DFT results

We ran transition-state theory on HSE06-D3(BJ)//r2SCAN+rVV10 on tetrakis(dimethylamido)hafnium adsorbed on a full inhibitor layer of (dimethylamino)dimethyl(3,3,3-trifluoropropyl)silane (bound by SiMe2(C2H4CF3)(NMe2) + H* → SiC5H10F3* + C2H7N; 1.7 per nm²), less one molecule per cell, on amorphous HfO2 with 6.7 OH per nm² (1.19 nm² cell) (remark: not checked against measurements; one patch of a glass that a learned potential made; with estimated vibrations) and found that its Arrhenius activation energy of molecular desorption (250 °C) is 1.41 eV, its log10 of the rate constant of molecular desorption in s⁻¹ (150 °C) is 2.3, its log10 of the rate constant of molecular desorption in s⁻¹ (250 °C) is 5.5 and its log10 of the rate constant of molecular desorption in s⁻¹ (350 °C) is 7.7.